Calculated properties

Q: What does r²SCAN give for Al on B's site next to B on N's site in h-BN in P63/mmc (at the measured lattice, charge -2)?
A: The Bader charge of B (mean over 2 atoms 2.9 Å from the defect's centre) is 2.21 e, the Bader charge of N (mean over 2 atoms 3.0 Å from the defect's centre) is -2.22 e and the Bader charge of N (mean over 2 atoms 3.2 Å from the defect's centre) is -2.20 e.

Q: What does r²SCAN give for B migration by the interstitial mechanism in Ti2AlN in P63/mmc (at the highest saddle for diffusion within the (001) plane, B next to 3 Al and 2 Ti)?
A: The Bader charge of B is -2.30 e and the Bader volume of B is 18.3 Å³.